otherwise clean Si(001)-2×1, reaction SiHCl2* → SiHCl* + Cl* (decomposition of an adsorbed fragment; the group's Cl moves to a surface Si atom that is three or more bonds from its site, and its Si atom bonds to a surface Si atom that is two bonds from its site) at the two atoms of one dimer (Si-SiHCl2 and Si-H), 2.36 nm² cell by r2SCAN+rVV10 (remark: a state with two lone dangling bonds may have a lower, spin-polarized form) → formed Cl-Si bond length in the final state (FS) 2.08 Å, product-state bond length of the newly formed Si–Si bond 2.39 Å
otherwise clean Si0.5Ge0.5(001)-2×1, strained to the lattice of Si (−2.0%), reaction SiCl3* → SiCl2* + Cl* (decomposition of an adsorbed fragment; the group's Cl moves to a surface Si atom that is two bonds from its site, and its Si atom bonds to a surface Ge atom that is two bonds from its site) at the two atoms of one dimer (Si-SiCl3 and Si-Cl), 2.36 nm² cell by r2SCAN+rVV10 (remark: a state with two lone dangling bonds may have a lower, spin-polarized form; one random arrangement of the alloy; the reference surface relaxed to a lower form) → formed Cl-Si bond length in the final state (FS) 2.07 Å, formed Si-Ge bond length in the final state (FS) 2.47 Å